Calculated properties

Nb11W intermetallic [Cmmm, #65]
functional: HSE06 hybrid DFT
formation energy: 0.00 eV/atom

Ru2FeAl intermetallic [Fm-3m, #225], spins up-up-down-down
functional: HSE06 hybrid DFT
calculated band gap: 0.00 eV

Mg2Sb2O7 [C2/m, #12]
functional: HSE06 hybrid DFT
formation energy: -1.88 eV/atom

Zn4CdS2Se3 [Imm2, #44]
functional: DD-RSH-CAM
calculated smallest direct gap: 2.908 eV